DFT results

compound, system, functional, remark, result
an O vacancy holding one H in amorphous In-Si oxide (In:Si = 14:1), "charge +1, with H bonded to In at 1.87 Å, In at 2.10 Å, and 2.66 Å from the nearest O", r2SCAN meta-GGA, a learned potential made the glass; this method's wavenumbers just missed their lab check, wavenumber of the stiffest harmonic H mode 1399 cm⁻¹; Bader net charge on hydrogen -0.49 e
substitutional H on an O site in amorphous indium hafnium oxide (In/Hf = 5/1), "charge -1, with H bonded to In at 1.89 Å, Hf at 2.03 Å, In at 2.29 Å, and 2.37 Å from the nearest O", r2SCAN meta-GGA, a learned potential made the glass; this method's wavenumbers just missed their lab check, wavenumber of the stiffest harmonic H mode 1368 cm⁻¹; Bader net charge on hydrogen -0.54 e
hydrogen interstitial (H_i) in a-Ga-Sn-Zn-O with Ga:Sn:Zn = 1:2:4, "total charge -1, r(H–Zn) = 1.76 Å, r(H–Sn) = 1.77 Å, r(H···O) = 2.50 Å to the nearest O", r2SCAN meta-GGA, a learned potential made the glass; this method's wavenumbers just missed their lab check, wavenumber of the stiffest harmonic H mode 1812 cm⁻¹; Bader net charge on hydrogen -0.41 e
interstitial H in amorphous In-W-Zn oxide (In:W:Zn = 3:1:2), "charge -1, with H bonded to In at 1.79 Å, In at 1.99 Å, and 2.41 Å from the nearest O", r2SCAN meta-GGA, a learned potential made the glass; this method's wavenumbers just missed their lab check, wavenumber of the stiffest harmonic H mode 1615 cm⁻¹; Bader net charge on hydrogen -0.39 e
interstitial H in amorphous Sn-Zn oxide (Sn:Zn = 1:2), "charge -1, with H bonded to Sn at 1.80 Å, Zn at 2.20 Å, and 2.46 Å from the nearest O", r2SCAN meta-GGA, a learned potential made the glass; this method's wavenumbers just missed their lab check, wavenumber of the stiffest harmonic H mode 1566 cm⁻¹